{"formula": "LaGdY2Bi2", "sg": "C2/m", "xc": "GGA-PBEsol", "crystallographic density Dx [g/cc]": 8.500, "⟨dNN⟩ [angstrom]": 3.140, "average distance d_avg from La to the 8 nearest atoms [angstrom]": 3.261, "average distance d_avg from Gd to the 8 nearest atoms [angstrom]": 3.245}
{"formula": "Ca2ZnTe2S", "sg": "Immm", "xc": "r2SCAN meta-GGA", "crystallographic density Dx [g/cc]": 4.401, "⟨dNN⟩ [angstrom]": 2.783, "unit-cell parameter a [angstrom]": 4.088, "b [angstrom]": 6.328, "unit-cell parameter c [angstrom]": 12.62, "average Zn-site bond length (6 nearest neighbors) [angstrom]": 2.921}
{"formula": "Ta2V3C2N3", "sg": "P-6m2", "xc": "r2SCAN meta-GGA", "crystallographic density Dx [g/cc]": 9.889, "⟨dNN⟩ [angstrom]": 2.123, "unit-cell parameter a [angstrom]": 2.872, "unit-cell parameter c [angstrom]": 13.65, "average V-site bond length (6 nearest neighbors) [angstrom]": 2.105}
{"formula": "vacancy-ordered double perovskite Rb2PdBr6", "xc": "r2SCAN meta-GGA", "crystallographic density Dx [g/cc]": 4.368, "⟨dNN⟩ [angstrom]": 2.761, "unit-cell parameter a [angstrom]": 10.48, "d_avg (Br site to first-shell neighbours) [angstrom]": 2.490, "observed": "a = 10.25 Å (K2PtCl6 type)"}
{"formula": "Pb4SSeTe2", "sg": "Pm", "xc": "r2SCAN+rVV10", "crystallographic density Dx [g/cc]": 7.777, "⟨dNN⟩ [angstrom]": 2.955, "unit-cell parameter a [angstrom]": 4.527, "b [angstrom]": 4.424, "unit-cell parameter c [angstrom]": 12.74, "interaxial angle β in the conventional cell [deg]": 90.66}
{"formula": "KTlPbI4", "sg": "Cm", "xc": "HSE06 hybrid DFT", "crystallographic density Dx [g/cc]": 5.042, "⟨dNN⟩ [angstrom]": 3.324, "unit-cell parameter a [angstrom]": 15.92, "b [angstrom]": 4.651, "unit-cell parameter c [angstrom]": 10.02, "interaxial angle β in the conventional cell [deg]": 121.7}
{"formula": "MoRh", "sg": "Cmmm", "xc": "r2SCAN meta-GGA", "crystallographic density Dx [g/cc]": 11.25, "⟨dNN⟩ [angstrom]": 2.585, "unit-cell parameter a [angstrom]": 6.405, "b [angstrom]": 6.616, "unit-cell parameter c [angstrom]": 2.770, "average Mo-site bond length (11 nearest neighbors) [angstrom]": 2.716}
{"formula": "Au2CdSiSe2Te2", "sg": "Fmm2", "xc": "r2SCAN meta-GGA", "crystallographic density Dx [g/cc]": 7.005, "⟨dNN⟩ [angstrom]": 2.508, "unit-cell parameter a [angstrom]": 8.637, "b [angstrom]": 8.734, "unit-cell parameter c [angstrom]": 11.91, "average Au-site bond length (4 nearest neighbors) [angstrom]": 2.666}
{"formula": "Ga3Al2P2N3", "sg": "R3m", "xc": "r2SCAN meta-GGA", "crystallographic density Dx [g/cc]": 4.220, "⟨dNN⟩ [angstrom]": 2.017, "unit-cell parameter a [angstrom]": 3.420, "unit-cell parameter c [angstrom]": 42.78, "average N-site bond length (4 nearest neighbors) [angstrom]": 2.024}
{"formula": "CsCl-type RhAl", "case": "biaxial ε∥ = -2%, (110) plane", "xc": "r2SCAN meta-GGA", "crystallographic density Dx [g/cc]": 8.382, "⟨dNN⟩ [angstrom]": 2.527, "shortest Al nearest-neighbour distance [angstrom]": 2.527, "longest center-to-vertex distance in the Al coordination polyhedron [angstrom]": 2.587, "out-of-plane strain ε⊥ for the (110) orientation [%]": 1.472, "observed": "unstrained RhAl (Pm-3m): density = 8.1 g/cm³ (X-ray)"}
{"formula": "AuCu4Pd", "sg": "F-43m", "xc": "r2SCAN meta-GGA", "crystallographic density Dx [g/cc]": 11.84, "⟨dNN⟩ [angstrom]": 2.536, "unit-cell parameter a [angstrom]": 6.788, "average Pd-site bond length (16 nearest neighbors) [angstrom]": 2.845}
{"formula": "KRbS", "sg": "P42/mmc", "xc": "HSE06 hybrid DFT", "crystallographic density Dx [g/cc]": 2.352, "⟨dNN⟩ [angstrom]": 3.299, "unit-cell parameter a [angstrom]": 5.389, "unit-cell parameter c [angstrom]": 7.618, "average K-site bond length (4 nearest neighbors) [angstrom]": 3.299}
{"formula": "Ti5MoC3N3", "sg": "P3m1", "xc": "r2SCAN meta-GGA", "crystallographic density Dx [g/cc]": 5.801, "⟨dNN⟩ [angstrom]": 2.130, "unit-cell parameter a [angstrom]": 3.022, "unit-cell parameter c [angstrom]": 14.96, "average Mo-site bond length (6 nearest neighbors) [angstrom]": 2.178}
{"formula": "HfSn3O8", "sg": "Pm", "xc": "GGA-PBEsol", "crystallographic density Dx [g/cc]": 6.628, "⟨dNN⟩ [angstrom]": 2.055, "unit-cell parameter a [angstrom]": 3.981, "b [angstrom]": 3.981, "unit-cell parameter c [angstrom]": 10.47, "interaxial angle β in the conventional cell [deg]": 90.14}
{"formula": "TaTi2Co9", "sg": "P-3m1", "xc": "r2SCAN meta-GGA", "crystallographic density Dx [g/cc]": 9.890, "⟨dNN⟩ [angstrom]": 2.501, "unit-cell parameter a [angstrom]": 5.037, "unit-cell parameter c [angstrom]": 6.168, "average distance d_avg from Ti to the 12 nearest atoms [angstrom]": 2.513, "average distance d_avg from Ta to the 12 nearest atoms [angstrom]": 2.528}
{"formula": "Ga6PN3Sb2", "sg": "Cm", "xc": "r2SCAN meta-GGA", "crystallographic density Dx [g/cc]": 5.369, "⟨dNN⟩ [angstrom]": 2.092, "unit-cell parameter a [angstrom]": 16.69, "b [angstrom]": 3.405, "unit-cell parameter c [angstrom]": 8.045, "interaxial angle β in the conventional cell [deg]": 96.20}
{"formula": "Bi2Ir", "sg": "Fm-3m", "xc": "r2SCAN meta-GGA", "crystallographic density Dx [g/cc]": 13.48, "⟨dNN⟩ [angstrom]": 2.901, "unit-cell parameter a [angstrom]": 6.700, "average Ir-site bond length (8 nearest neighbors) [angstrom]": 2.901}
{"formula": "A15 V3As", "xc": "r2SCAN meta-GGA", "crystallographic density Dx [g/cc]": 7.265, "⟨dNN⟩ [angstrom]": 2.422, "unit-cell parameter a [angstrom]": 4.704, "average As-site bond length (12 nearest neighbors) [angstrom]": 2.630, "observed": "a = 4.75 Å (A15)"}
{"formula": "TaZrCrMo3", "sg": "R3m", "xc": "r2SCAN meta-GGA", "crystallographic density Dx [g/cc]": 10.10, "⟨dNN⟩ [angstrom]": 2.731, "unit-cell parameter a [angstrom]": 5.266, "unit-cell parameter c [angstrom]": 12.57, "average Ta-site bond length (16 nearest neighbors) [angstrom]": 3.095}
{"formula": "GaBAsSb", "sg": "Cc", "xc": "r2SCAN meta-GGA", "crystallographic density Dx [g/cc]": 5.705, "⟨dNN⟩ [angstrom]": 2.246, "unit-cell parameter a [angstrom]": 7.788, "b [angstrom]": 7.786, "unit-cell parameter c [angstrom]": 6.540, "interaxial angle β in the conventional cell [deg]": 125.5}
{"formula": "CaPdSb2O6", "sg": "R3", "xc": "GGA-PBEsol", "crystallographic density Dx [g/cc]": 5.692, "⟨dNN⟩ [angstrom]": 2.044, "unit-cell parameter a [angstrom]": 5.792, "unit-cell parameter c [angstrom]": 14.64, "average Sb-site bond length (6 nearest neighbors) [angstrom]": 2.393}
{"formula": "Ba4CuZn", "sg": "P4/mmm", "xc": "r2SCAN meta-GGA", "crystallographic density Dx [g/cc]": 4.444, "⟨dNN⟩ [angstrom]": 3.443, "unit-cell parameter a [angstrom]": 4.072, "unit-cell parameter c [angstrom]": 15.29, "average Cu-site bond length (8 nearest neighbors) [angstrom]": 3.418}
{"formula": "CuNb5", "sg": "Cmmm", "xc": "GGA-PBEsol", "crystallographic density Dx [g/cc]": 8.737, "⟨dNN⟩ [angstrom]": 2.775, "unit-cell parameter a [angstrom]": 4.532, "b [angstrom]": 9.793, "unit-cell parameter c [angstrom]": 4.522, "average Cu-site bond length (8 nearest neighbors) [angstrom]": 2.779}
{"formula": "InAlO3", "sg": "P63/mmc", "xc": "GGA-PBEsol", "crystallographic density Dx [g/cc]": 5.767, "⟨dNN⟩ [angstrom]": 1.940, "unit-cell parameter a [angstrom]": 3.256, "unit-cell parameter c [angstrom]": 11.91, "average Al-site bond length (5 nearest neighbors) [angstrom]": 1.881}
{"formula": "CsNaCdO2", "sg": "C2/m", "xc": "r2SCAN meta-GGA", "crystallographic density Dx [g/cc]": 5.120, "⟨dNN⟩ [angstrom]": 2.334, "unit-cell parameter a [angstrom]": 12.20, "b [angstrom]": 3.909, "unit-cell parameter c [angstrom]": 8.316, "interaxial angle β in the conventional cell [deg]": 100.9}
{"formula": "GaAl2N2Sb", "sg": "P21", "xc": "r2SCAN meta-GGA", "crystallographic density Dx [g/cc]": 5.066, "⟨dNN⟩ [angstrom]": 2.050, "unit-cell parameter a [angstrom]": 5.996, "b [angstrom]": 5.576, "unit-cell parameter c [angstrom]": 6.105, "interaxial angle β in the conventional cell [deg]": 118.6}
{"formula": "Zr3Sn", "sg": "P63/mmc", "xc": "r2SCAN meta-GGA", "crystallographic density Dx [g/cc]": 7.299, "⟨dNN⟩ [angstrom]": 3.137, "unit-cell parameter a [angstrom]": 6.312, "unit-cell parameter c [angstrom]": 5.174, "average Sn-site bond length (12 nearest neighbors) [angstrom]": 3.156}
{"formula": "Sc3HfNb2P6", "sg": "C2/m", "xc": "r2SCAN meta-GGA", "crystallographic density Dx [g/cc]": 5.389, "⟨dNN⟩ [angstrom]": 2.555, "unit-cell parameter a [angstrom]": 6.303, "b [angstrom]": 11.03, "unit-cell parameter c [angstrom]": 6.435, "interaxial angle β in the conventional cell [deg]": 109.3}
{"formula": "KNaCdTe2", "sg": "I-4m2", "xc": "HSE06 hybrid DFT", "crystallographic density Dx [g/cc]": 4.158, "⟨dNN⟩ [angstrom]": 3.150, "unit-cell parameter a [angstrom]": 4.724, "unit-cell parameter c [angstrom]": 15.38, "average Cd-site bond length (8 nearest neighbors) [angstrom]": 3.148}
{"formula": "Co4Al3Sn", "sg": "P4/mmm", "xc": "GGA-PBEsol", "crystallographic density Dx [g/cc]": 7.458, "⟨dNN⟩ [angstrom]": 2.485, "unit-cell parameter a [angstrom]": 2.846, "unit-cell parameter c [angstrom]": 11.97, "average Sn-site bond length (8 nearest neighbors) [angstrom]": 2.655}
{"formula": "Cu6InSn", "sg": "P-6m2", "xc": "r2SCAN meta-GGA", "crystallographic density Dx [g/cc]": 9.156, "⟨dNN⟩ [angstrom]": 2.604, "unit-cell parameter a [angstrom]": 5.487, "unit-cell parameter c [angstrom]": 4.277, "average Cu-site bond length (12 nearest neighbors) [angstrom]": 2.693}
{"formula": "rock-salt CsBr", "sg": "Fm-3m", "xc": "r2SCAN meta-GGA", "crystallographic density Dx [g/cc]": 3.607, "⟨dNN⟩ [angstrom]": 3.659, "unit-cell parameter a [angstrom]": 7.318, "shortest interatomic distance involving Cs [angstrom]": 3.659, "observed": "a = 7.23 Å (β, rock-salt); CsBr (Pm-3m): density = 4.43 g/cm³ (initial density of shock specimen)"}